DFT results

amorphous InGaZnO_x (In/Ga/Zn molar ratio 1/4/1), O atom (neighbours Ga at 1.93 Å (which has 5 O), In at 2.11 Å (6 O), In at 2.27 Å (6 O)), pristine, quenched model 2, 1 eV broadening, energies calibrated against the measured ZnO peak by LAK with a full core hole on r2SCAN geometries (remark: such values missed their lab check; a learned potential made the glass) -> leading-edge position of the O K-edge XAS at σ_abs = 0.25 Mb 531.17 eV, O K-edge absorption centroid position in the 528–548 eV window 538.49 eV, O K-edge XAS peak position (1st of 5 peaks) 532.7 eV, O K-edge photoabsorption peak location (no. 2 of 5) 534.1 eV, oxygen K-edge NEXAFS peak position (3rd peak out of 5) 538.6 eV, energy of the 4th of 5 peaks in the oxygen K-edge X-ray absorption spectrum 543.1 eV
amorphous Ga2O3, O atom (neighbours Ga at 1.83 Å (which has 4 O), Ga at 1.89 Å (5 O), Ga at 2.14 Å (5 O); 1.59 Å from the defect) at an O vacancy (charge +2; the missing O was bonded to 3 Ga; nearest metals Ga at 1.4 Å, Ga at 2.0 Å, Ga at 2.3 Å, Ga at 2.7 Å and Ga at 3.3 Å), 1 eV broadening, energy scale calibrated to ZnO's measured peak by r2SCAN with half a core hole (remark: such values missed their lab check; a learned potential made the glass) -> leading-edge position of the O K-edge XAS at σ_abs = 0.25 Mb 532.14 eV, O K-edge absorption centroid position in the 528–548 eV window 539.34 eV, O K-edge XAS peak position (1st of 2 peaks) 533.7 eV, O K-edge photoabsorption peak location (no. 2 of 2) 539.1 eV
amorphous InGaZnO_x (In/Ga/Zn molar ratio 3/1/1), O atom (neighbours Ga at 1.90 Å (which has 4 O), In at 2.09 Å (5 O), In at 2.22 Å (6 O), In at 2.43 Å (6 O); 2.0 Å from the defect) at an O vacancy (charge +2; the missing O was bonded to 2 In and 1 Ga; nearest metals Ga at 1.7 Å, In at 2.1 Å, In at 2.3 Å, In at 3.2 Å and Ga at 3.3 Å), spectral broadening 1 eV, measured ZnO peak used as the energy calibration standard by LAK with a full core hole on r2SCAN geometries (remark: such values missed their lab check; a learned potential made the glass) -> leading-edge position of the O K-edge XAS at σ_abs = 0.25 Mb 532.01 eV, O K-edge absorption centroid position in the 528–548 eV window 538.25 eV, O K-edge XAS peak position (1st of 2 peaks) 534.3 eV, O K-edge photoabsorption peak location (no. 2 of 2) 538.9 eV
amorphous indium zinc oxide with an atomic In:Zn ratio of 1:2, O atom (of a hydroxyl; neighbours Zn at 1.95 Å (which has 4 O), Zn at 1.97 Å (4 O), Zn at 2.03 Å (4 O); H at 1.028 Å; 1.03 Å from the defect) at interstitial H (charge +1; as a hydroxyl; nearest metals Zn at 2.3 Å, Zn at 2.4 Å, Zn at 2.6 Å, Zn at 2.6 Å and Zn at 2.6 Å), spectral broadening 1 eV, measured ZnO peak used as the energy calibration standard by r2SCAN with a full core hole (remark: such values missed their lab check; a learned potential made the glass) -> leading-edge position of the O K-edge XAS at σ_abs = 0.25 Mb 533.73 eV, O K-edge absorption centroid position in the 528–548 eV window 539.72 eV, O K-edge XAS peak position (1st of 2 peaks) 537.0 eV, O K-edge photoabsorption peak location (no. 2 of 2) 539.7 eV
low-density a-InGaZnO4 model with ρ = 4.75 g·cm⁻³, O atom (neighbours Zn at 1.86 Å (which has 3 O), Ga at 1.93 Å (4 O), Ga at 1.98 Å (5 O); 3.73 Å from the defect) at an O vacancy (charge +2; the missing O was bonded to 2 In and 1 Zn; nearest metals In at 2.5 Å, Zn at 2.6 Å, In at 2.7 Å, Ga at 3.3 Å and Ga at 3.6 Å), spectral broadening 1 eV, measured ZnO peak used as the energy calibration standard by r2SCAN with a full core hole (remark: such values missed their lab check; a learned potential made the glass; the structure isn't a minimum in HSE06; includes a lasting rearrangement of the glass) -> leading-edge position of the O K-edge XAS at σ_abs = 0.25 Mb 531.80 eV, O K-edge absorption centroid position in the 528–548 eV window 538.57 eV, O K-edge XAS peak position (1st of 3 peaks) 534.5 eV, O K-edge photoabsorption peak location (no. 2 of 3) 541.1 eV, oxygen K-edge NEXAFS peak position (3rd peak out of 3) 543.3 eV
amorphous In-Zn oxide (In:Zn = 5:1), O atom (neighbours In at 2.06 Å (which has 6 O), In at 2.07 Å (5 O), In at 2.13 Å (5 O)), defect-free, quenched sample 6, 1 eV broadening, energy scale calibrated to ZnO's measured peak by LAK with a full core hole on r2SCAN geometries (remark: such values missed their lab check; a learned potential made the glass) -> leading-edge position of the O K-edge XAS at σ_abs = 0.25 Mb 531.36 eV, O K-edge absorption centroid position in the 528–548 eV window 538.24 eV, O K-edge XAS peak position (1st of 3 peaks) 533.5 eV, O K-edge photoabsorption peak location (no. 2 of 3) 536.9 eV, oxygen K-edge NEXAFS peak position (3rd peak out of 3) 539.5 eV
amorphous gallium zinc oxide with an atomic Ga:Zn ratio of 1:5, O atom (neighbours Ga at 2.03 Å (which has 5 O), Zn at 2.03 Å (4 O), Zn at 2.07 Å (4 O), Zn at 2.12 Å (4 O)), pristine, quenched model 6, 1 eV broadening, energies calibrated against the measured ZnO peak by r2SCAN with half a core hole (remark: such values missed their lab check; a learned potential made the glass) -> leading-edge position of the O K-edge XAS at σ_abs = 0.25 Mb 531.90 eV, O K-edge absorption centroid position in the 528–548 eV window 538.44 eV, O K-edge XAS peak position (1st of 2 peaks) 534.9 eV, O K-edge photoabsorption peak location (no. 2 of 2) 540.3 eV
amorphous Ga-Zn oxide (Ga:Zn = 1:2), O atom (neighbours Ga at 1.96 Å (which has 4 O), Zn at 2.02 Å (4 O), Ga at 2.07 Å (4 O), Zn at 2.10 Å (4 O); 2.48 Å from the defect) at an O vacancy (charge +2; the missing O was bonded to 1 Ga and 3 Zn; nearest metals Ga at 2.1 Å, Zn at 2.3 Å, Zn at 2.4 Å, Zn at 2.5 Å and Zn at 3.2 Å), 1 eV broadening, energy scale calibrated to ZnO's measured peak by r2SCAN with a full core hole (remark: such values missed their lab check; a learned potential made the glass) -> leading-edge position of the O K-edge XAS at σ_abs = 0.25 Mb 532.40 eV, O K-edge absorption centroid position in the 528–548 eV window 538.31 eV, O K-edge XAS peak position (1st of 3 peaks) 534.4 eV, O K-edge photoabsorption peak location (no. 2 of 3) 536.2 eV, oxygen K-edge NEXAFS peak position (3rd peak out of 3) 543.7 eV
amorphous indium zinc oxide with an atomic In:Zn ratio of 1:5, O atom (neighbours Zn at 2.02 Å (which has 4 O), Zn at 2.04 Å (5 O), Zn at 2.05 Å (4 O), In at 2.20 Å (6 O), Zn at 2.28 Å (5 O)), pristine, quenched model 5, 1 eV broadening, energies calibrated against the measured ZnO peak by r2SCAN with a full core hole (remark: such values missed their lab check; a learned potential made the glass) -> leading-edge position of the O K-edge XAS at σ_abs = 0.25 Mb 532.25 eV, O K-edge absorption centroid position in the 528–548 eV window 538.47 eV, O K-edge XAS peak position (1st of 2 peaks) 533.7 eV, O K-edge photoabsorption peak location (no. 2 of 2) 537.9 eV
amorphous In-Ga-Zn oxide (In:Ga:Zn = 2:1:1), O atom (neighbours In at 2.09 Å (which has 5 O), In at 2.13 Å (4 O), In at 2.29 Å (6 O), In at 2.30 Å (6 O); 2.55 Å from the defect) at an O vacancy (charge +2; the missing O was bonded to 3 In; nearest metals In at 2.2 Å, In at 2.5 Å, Ga at 2.7 Å, Zn at 2.7 Å and Zn at 2.8 Å), 1 eV broadening, energy scale calibrated to ZnO's measured peak by r2SCAN with a full core hole (remark: such values missed their lab check; a learned potential made the glass; includes a lasting rearrangement of the glass) -> leading-edge position of the O K-edge XAS at σ_abs = 0.25 Mb 531.28 eV, O K-edge absorption centroid position in the 528–548 eV window 538.31 eV, O K-edge XAS peak position (1st of 2 peaks) 532.5 eV, O K-edge photoabsorption peak location (no. 2 of 2) 538.7 eV
amorphous indium gallium oxide with an atomic In:Ga ratio of 1:2, O atom (neighbours Ga at 1.86 Å (which has 5 O), Ga at 1.90 Å (5 O), In at 2.09 Å (5 O)), pristine, quenched model 8, 1 eV broadening, energies calibrated against the measured ZnO peak by r2SCAN with half a core hole (remark: such values missed their lab check; a learned potential made the glass) -> leading-edge position of the O K-edge XAS at σ_abs = 0.25 Mb 532.53 eV, O K-edge absorption centroid position in the 528–548 eV window 539.35 eV, O K-edge XAS peak position (1st of 5 peaks) 534.2 eV, O K-edge photoabsorption peak location (no. 2 of 5) 536.4 eV, oxygen K-edge NEXAFS peak position (3rd peak out of 5) 540.2 eV, energy of the 4th of 5 peaks in the oxygen K-edge X-ray absorption spectrum 542.3 eV
amorphous indium gallium oxide with an atomic In:Ga ratio of 1:1, O atom (neighbours Ga at 1.89 Å (which has 5 O), Ga at 2.00 Å (5 O), In at 2.18 Å (7 O), In at 2.29 Å (6 O)), pristine, quenched model 8, 1 eV broadening, energies calibrated against the measured ZnO peak by LAK with a full core hole on r2SCAN geometries (remark: such values missed their lab check; a learned potential made the glass) -> leading-edge position of the O K-edge XAS at σ_abs = 0.25 Mb 532.35 eV, O K-edge absorption centroid position in the 528–548 eV window 539.05 eV, O K-edge XAS peak position (1st of 3 peaks) 534.3 eV, O K-edge photoabsorption peak location (no. 2 of 3) 539.2 eV, oxygen K-edge NEXAFS peak position (3rd peak out of 3) 543.6 eV